Calculated properties

We ran B2GP-PLYP-D3(BJ)//ωB97X-D3(BJ) on the gas-phase ion-pair formation e⁻ + SnEt3Cl → SnEt2Cl⁻ + C2H5⁺ + e⁻ (remark: not checked against measurements) and found that its thermochemical onset at 0 K is 8.51 eV.
When anatase-type TiO2 containing 1 interstitial Li and 1 Ti-site Ga for every 16 formula units (most stable of the configurations tested, unstressed, C2 space group) is calculated with DD-PBE0 on r2SCAN+rVV10 geometries (remark: not checked against measurements), the calculated bandgap is 3.53 eV.
We ran dielectric-dependent r2SCAN hybrid on r2SCAN geometries on H interstitial at the Lomer dislocation in Si (Fd-3m, No. 227) (Burgers vector 1/2⟨110⟩, line along ⟨110⟩, glide plane (001), core structure: 5/7 ring, one defect per 15.4 Å of line) (remark: the same calculation in r2SCAN missed its lab check; the crystal between the cell's cores is strongly sheared) and found that its segregation energy from the bulk (charge state +1) to the dislocation core (charge state 0), Fermi level at mid-gap, sign chosen so that positive means attraction is 0.83 eV.
We ran DFT-r2SCAN on an O atom (bonded to 2 In and 1 Zn; 3.59 Å from the defect) at an O vacancy holding one H (charge +1; as H on metal; the missing O was bonded to 2 Ga and 1 Zn; nearest metals Zn at 2.0 Å, Ga at 2.5 Å, Ga at 3.3 Å, In at 3.6 Å and In at 3.7 Å) in low-density a-InGaZnO4 (ρ = 4.75 g/cm³) (remark: not checked against measurements; a learned potential made the glass; includes a lasting rearrangement of the glass; without the cell's charged background, about 0.2 eV higher per unit of positive charge; with the core hole its sign may differ) and found that its initial-state oxygen 1s core-electron binding energy minus its mean value in the film without defects is -0.53 eV and its initial-state chemical shift of the O 1s XPS binding energy from the same atom's defect-free value is -0.25 eV.
When free-standing 1T-ZrSe2 monolayer with P at the Se site is calculated with rev-vdW-DF2, the lowest-energy charge state for a mid-gap Fermi level is -1 e.
When gaseous P(OMe) (name: methoxophosphorus) is calculated with ωB97M-V without VV10//ωB97X-D3(BJ) (remark: not checked against measurements), the α_iso (static, electronic) is 6.82 Å³.
We ran r2SCAN+SOC on Au3Zn (Cmce) (r2SCAN structure, axes c < b < a) and found that its ballistic conductance per unit area across the (111) plane is 0.385 ×10¹⁵ S/m².
We ran DFT-r2SCAN on a self-adatom on bcc Mo(110) (bulk-truncated surface, enlarged supercell with 126 sites) (remark: this method missed its lab check) and found that its migration energy along [001] is 0.59 eV and its barrier height for migration crosswise to [001] is 0.59 eV.
We ran HSE06//r2SCAN+rVV10 on restructured a-Si3N4 with NH2 and NH groups after adsorption of 1.7 HF molecules per nm² (1.16 nm^2 surface supercell) (remark: a rebuilt layer, which a real surface needn't reach; one patch of a glass that a learned potential made) and found that its modification-induced vacuum level shift, measured against the potential deep inside the slab is -0.06 eV.
When O-substituted wurtzite Al0.75Sc0.25N (anion-site fraction 6.25%) with compensating cation vacancies (cation-site fraction 2.08%) (film orientation (0001), 0% biaxial strain, Al35Sc12N45O3 simulation cell, one quasi-random structure) is calculated with r2SCAN+rVV10 (remark: this method missed its lab check), the ε∞ (E ⊥ c) is 4.66 and the high-frequency dielectric constant parallel to the c axis is 4.82.
We ran LAK ΔSCF on r2SCAN geometries on an O atom (neighbours In at 2.13 Å (which has 6 O), In at 2.16 Å (6 O), In at 2.16 Å (6 O), In at 2.18 Å (6 O)) in amorphous In-Ga oxide (In:Ga = 3:1) (defect-free, quenched sample 1) (remark: not checked against measurements; a learned potential made the glass) and found that its core-electron binding energy shift ΔCEBE of O 1s from the O mean in the defect-free film is 0.27 eV.
When N occupying the oxygen site in amorphous 1:1:4 In-Ga-Zn oxide (fourfold O site in the pristine host, with Ga at 1.84 Å, Zn at 1.99 and 2.25 Å, and In at 2.18 Å) is calculated with DD-PBE0 (remark: a learned potential made the glass; not checked against measurements, and a related check on crystals missed; one site in one model), the E_CBM - E(+/-) is 1.55 eV and the E(+/-) - E_VBM is 1.69 eV.
When the reaction OH* + nPrCOOH → C4H7O2* + H2O (nPrCOOH = butanoic acid) on a-Al2O3 with a surface OH coverage of 7.2 per nm² (simulation cell cross-section 1.11 nm²) is calculated with HSE06-D3(BJ)//r2SCAN+rVV10 (remark: r2SCAN+rVV10 missed its lab check on barriers; one patch of a glass that a learned potential made; the slab has a lower form), the activation barrier from the adsorbed state is 0.52 eV and the ΔE_TS (vs. separated reactants) is -0.98 eV.
We ran LC-ωPBE-D3(BJ)/SMD//B3LYP-D4 on Si-N bond breaking in silicon nitride (modeled by the cluster Si(OH)3-NHSiH3) by an aqueous etchant of HF plus H3PO4 (reactants plus 3 explicit H2O, preformed etchant complex conc. 1 M, associative mechanism) (remark: this method missed its lab check) and found that its Gibbs free energy of the reactant complex relative to the separated reactants at 25 °C is 22.3 kJ/mol, its free energy of the Si–F bond-forming transition state TS1 relative to the isolated reactants at 25 °C is 44.4 kJ/mol, its Gibbs free energy change for forming the intermediate adduct from the separated reactants at 25 °C is -6.7 kJ/mol and its free energy of the product complex with respect to the isolated reactants at 25 °C is -48.3 kJ/mol.
We ran r2SCAN+rVV10 on RuCpEt(CO)2 adsorbed on Ru(0001), with a full layer of H in fcc hollows (coverage 0.99 per nm², intact) and found that its substrate deformation energy E_def,sub is 0.01 eV, its energy cost of distorting the adsorbate from its free geometry to its adsorbed geometry is 0.01 eV, its E_int between the deformed adsorbate and surface is -0.71 eV and its nonlocal dispersion contribution to the adsorption energy is -0.59 eV.
We ran optB88-vdW//r2SCAN+rVV10 on the reaction [C2H6N]* + HfCpCl3 → Cl* + [C2H6N]Hf(C5H5)Cl2 (HfCpCl3 = trichloro(cyclopentadienyl)hafnium) at a full inhibitor layer of bis(dimethylamino)dimethylsilane (bound by SiMe2(NMe2)2 → SiC4H12N* + C2H6N*; 1.3 per nm²) on bare W(110) (1.48 nm² cell) (remark: not checked against measurements; a higher saddle may lie on the way; from a constrained structure, not a true saddle; the top may be a constrained point on the way into the layer) and found that its ΔE_TS (vs. separated reactants) is 1.32 eV.
We ran PBE0-D3(BJ)/SMD//B3LYP-D4 with 12 explicit outer waters on the complexation equilibrium [Ca(H2O)8]²⁺ + C6H4O2²⁻ ⇌ [Ca(C6H4O2)(H2O)6] + 2 H2O in water (ligand, in any protonation state: catecholate) (remark: the same calculation in ωB97M-V/SMD missed its lab check; the method's mean absolute error on like measurements is 2.2 log units) and found that its log10 K_assoc at T = 25 °C is 8.1.
We ran r2SCAN on PBEsol geometries on amorphous solid Al2Ca (liquid-quenched) (remark: a learned potential made the glass) and found that its DOS(E_F) is 0.43 states/(eV atom) and its energy above the Fd-3m crystal is 0.204 eV/atom.
When a shorted capacitor of tetragonal (P4mm) PbZr0.5Ti0.5O3 (001) between SrO-ended SrNbO3(001) electrodes (17 cation planes thick, ending in (Zr,Ti)O2, ordered alloy, cubic perovskite SrNbO3 strained to fit the film, abrupt single-domain model) is calculated with PBEsol on r2SCAN+rVV10 geometries (remark: not checked against measurements; sensitive to the k-mesh; carriers spilled into the film in r2SCAN+rVV10, so barriers and fields reflect a pinned band edge, not the interface), the internal electric field along the film normal (positive along the polarization) is -2.3 MV/cm.
We ran optB88-vdW//PBE0-D3(BJ) on the gas-phase reaction Al(C2H5)2F → AlH(C2H5)F + C2H4 (remark: the same calculation in ωB97M-V missed its lab check) and found that its ΔH_298K of reaction is 113.0 kJ/mol.
When Hf(NMe2)4 adsorbed on bare monoclinic HfO2(001) (non-dissociative adsorption, θ = 0.95 nm⁻²) is calculated with HSE06-D3//r2SCAN+rVV10 (remark: not checked against measurements; partly dissociated, with a bond stretched by over 18%; the clean slab may have lower forms), the E_slab+ads − E_slab − E_ads,free is -5.20 eV.
When the O atom (of those within 4 Å) whose 1s level changes most at an O vacancy (charge 0) in amorphous indium-zinc oxide (1:3 In:Zn) is calculated with r2SCAN with half a core hole (remark: such values missed their lab check; a learned potential made the glass; most sites may ionize in a larger cell; some sites aren't minima in HSE06; some sites include a lasting rearrangement of the glass), the average oxygen K-edge X-ray absorption threshold of 16 sites, taken where the cross section reaches 0.25 Mb with 1 eV broadening and calibration against the measured peak of ZnO is 531.27 eV, the lowest O K-edge XAS onset energy among 16 sites (at a cross section of 0.25 Mb, broadened by 1 eV, aligned to the experimental ZnO peak) is 530.61 eV, the maximum O K-edge absorption onset over 16 sites (cross-section threshold 0.25 Mb, 1 eV broadening, calibrated to the measured ZnO peak) is 532.31 eV, the site-to-site variation in the oxygen K-edge onset (1σ, 16 sites) is 0.44 eV, the mean O K-edge onset energy of the 3 sites coordinated by 3 In and 1 Zn (at a cross section of 0.25 Mb, 1 eV broadening, aligned to the experimental ZnO peak) is 530.96 eV and the mean O K-edge onset energy of the 8 sites coordinated by 1 In and 3 Zn (at a cross section of 0.25 Mb, 1 eV broadening, aligned to the experimental ZnO peak) is 531.17 eV.
We ran DFT-r2SCAN on the C-O pair (interstitial C and O off-centre on a vacant Ir site) in Ir (Fm-3m) (108-site supercell) and found that its distance between the carbon and oxygen atoms in the most energetically favorable arrangement found is 1.30 Å.
When the reaction O-H* + Hf(MeCp)2Me2 → O-Hf(MeCp)2Me* + CH4 (Hf(MeCp)2Me2 = dimethylbis(methylcyclopentadienyl)hafnium) on hydroxylated monoclinic ZrO2(-111), with 4.5 bridging OH per nm² (1.33 nm² cell) is calculated with ωB97M-V//r2SCAN+rVV10 (remark: not checked against measurements), the ΔE_rxn (separated reactants → adsorbed products) is -2.66 eV, the reaction energy between isolated reactants and isolated products is -2.57 eV and the energy required to desorb the gaseous product is 0.09 eV.